H₂ on Al/Rh-terminated RhAl(110) with 8.9 preadsorbed CH₃ per nm², lateral cell area: 1.01 nm²
functional: rev-vdW-DF2
remark: this method missed its lab check on clean surfaces; it may split as it lands; it binds differently on the clean surface
change in E_ads with respect to the pristine surface (positive = less strongly bound): 0.45 eV

silver at the coincidence interface joining Ru(0001) to β-Si₃N₄(0001), 1 solute per 1.58 nm², 25:3 surface unit cell match, twist angle 30°, Si₃N₄ strain 2.6% and 2.6%
functional: r²SCAN
remark: this method missed its lab check; an idealized interface, with no sites tried inside the Si3N4; the fracture surfaces are metastable; includes a transfer of charge that parted faces wouldn't have
Rice-Wang embrittlement energy per solute atom, signed negative for embrittlers and positive for cohesion enhancers, solute ending up on the Si₃N₄ fracture surface: 0.13 eV
change in interfacial work of separation ΔW_sep per area, solute on the Si₃N₄ side after fracture: 0.01 J/m²

polar orthorhombic (Pca21) ZrO2 with Be on 3.12% of the cation sites and compensating vacancies on 1.56% of the O sites, (111) film at +2% biaxial strain, one quasi-random Zr31BeO63 cell, lowest unconstrained path found for polarization reversal in 32 formula units
functional: r²SCAN+rVV10
remark: not checked against measurements
switching barrier E_b: 16.0 meV per formula unit

ordered Hf₀.₅Zr₀.₅O₂ (space group Pc), W_Hf–La_Zr complex, polar orthorhombic phase, Hf and Zr in alternate (001) planes, charge -1, spin 1, about C1 symmetry, nucleus: O with 1 W at 2.06 Å, 2 Zr at 2.14 to 2.25 Å and 1 Hf at 2.26 Å, 2.06 Å from the atom with the most spin
functional: r²SCAN on HSE06 geometries
remark: in a test radical the isotropic part was over 25% off the all-electron value
isotropic hyperfine parameter a for ¹⁷O: -3.18 MHz
electron–nuclear dipolar coupling constant T for ¹⁷O (A∥ = A_iso + 2T): 2.60 MHz